Calculated properties

Rb3AcF6 in P21/c by DFT-r2SCAN → volume 23 Å³/atom
CoPd3 in P63/mmc, no. 194 by DFT-r2SCAN → magnetic moment 0.8 μB/atom [experimental value: CoPd3 (phase not stated): saturation moment per atom 0.84 μB]
Ca2Ni9ZnH in Cmm2, no. 35 by DFT-r2SCAN → volume 13 Å³/atom
ordered Hg0.5Cd0.5Se in R3m, no. 160 by r2SCAN+rVV10 (remark: the crystal is unstable) → energy given off on taking up O2 2.98 eV per molecule
K2Ti3F10 in I4/mmm by r2SCAN+U → magnetic moment 0.0 μB/atom
CsNi3Se4 in P6/mmm by DFT-r2SCAN → magnetic moment 0.0 μB/atom
Cu3Au-type Zr3In by DFT-PBE → formation energy -0.3 eV/atom
LaC9 in P-3m1, no. 164 by r2SCAN+rVV10 → magnetic moment 0.0 μB/atom
NaBS2O8 in P2/c, no. 13 by r2SCAN+rVV10 → magnetic moment 0.0 μB/atom
Ba2WO5 in I4mm by DFT-r2SCAN → formation energy -2.8 eV/atom
1T-HfTe2 in P-3m1, no. 164 by r2SCAN+rVV10 → density 7.78 g/cm³, energy above competing phases -125 meV/atom, cohesive energy 4.88 eV/atom, states at Fermi level 0.12 per eV per atom
Rb2HgNiF6 in Fm-3m, no. 225, transition: Néel by r2SCAN+U fit to orders, Monte Carlo → Néel temperature by the fit to orders 11 K
LaPt in P63/mmc, no. 194 by DFT-r2SCAN → formation energy -1.2 eV/atom [experimental value: LaPt (Cmcm): formation enthalpy -199 kJ/mol (298 K, high temperature calorimetry)]
CaSc3O5 in Cmcm, no. 63 by DFT-PBE → volume 12 Å³/atom
Cs2AgAlC6 in Cm by DFT-r2SCAN → formation energy 0.3 eV/atom
KMnO2 in Pmmn by r2SCAN+rVV10 → largest atomic moment 3.20 μB, magnetisation 0.00 T, lead of parallel spins over the best other order -85 meV per magnetic atom